First-principles data

Calculations on SnKAs [P6_3/mmc] (in the KZnAs lattice) with DFT-PBEsol (remark: doubtful) yield an electronic DOS in a window of about ±0.2 eV centered on the Fermi energy of 0.537 states/eV per atom.